Simulation summary

HSE06 run on zinc-blende SiC, Al–C defect pair (Al_{Si}–C_{Si}), 3C polytype, charge 0, spin 1/2, about Cs symmetry, nucleus: C with 3 Si at 1.85 to 1.87 Å and 1 Al at 1.95 Å, 3.27 Å from the atom with the most spin, mean of 2 alike finished: ¹³C Fermi contact term a = 7.59 MHz, ¹³C anisotropic hyperfine parameter b (A∥ = a + 2b) = 5.87 MHz, Voronoi atomic spin population ρ = 0.053 electrons, PAW-sphere s spin population of the atom = 0.002 electrons, p-orbital spin population in the atom's PAW sphere = 0.032 electrons
PBEsol on HSE06 geometries run on cubic diamond (C), substitutional Mo impurity, charge +1, spin 1/2, about C2v symmetry, nucleus: C with 4 C at 1.54 to 1.56 Å, 2.94 Å from the atom with the most spin, mean of 4 alike finished: ¹³C Fermi contact term a = 1.24 MHz, ¹³C anisotropic hyperfine parameter b (A∥ = a + 2b) = 0.75 MHz, Voronoi atomic spin population ρ = 0.003 electrons